At the RPBE level, a Si3≡Si• dangling bond near the HfO$_2$/Si(001) interface (0.7 Å into the Si from interface 2, the lower (001) face of Si against HfO2, total charge 0, reaction: Si• + H2O → Si-OH + H) (remark: one path at one site in one model; the bonds that change differ from those named; the released atom ends up bonded, not free; only one step of a longer route, starting from an intermediate; not checked against measurements) shows a transition-state energy relative to the isolated neutral dangling bond and gas-phase H$_2$O of 0.25 eV and a final-state energy relative to the isolated neutral dangling bond and gas-phase H$_2$O of -1.37 eV.